crystal; case; theory; remark; Q_Bader of Ti (ground state) [e]
hydroxylated anatase TiO2(001) at a terminal OH coverage of 4.7 nm⁻²; "surface Ti atom (bonded to 6 O; 1.5 Å below the adsorbate-free surface's top heavy atom) beside intact adsorbed HfI4, coverage 0.78 per nm²"; r2SCAN on r2SCAN+rVV10 geometries; the real surface's full reconstruction is left out; 2.33